First-principles data

rev-vdW-DF2 predicts that In₂PdPtTi₂ (P-6m2, No. 187) has an average DOS within approximately ±0.4 eV of the Fermi level of 0.755 states/eV per atom.

r²SCAN+D3(BJ)+SOC predicts that SrAsH (P2₁/m, No. 11) has a hole effective mass (harmonic mean over directions) of 0.279 m₀.

r²SCAN gives the (010) ordered InP₀.₂₅As₀.₇₅ surface (Cm, No. 8) (6.4 Å thin film) a computed minimum vertical band gap of 1.111 eV.

GGA-PBEsol gives the (001) surface of Ga2GeO5 (Cmcm) (14.4 Å film) an E_surf of 1.16 J/m^2.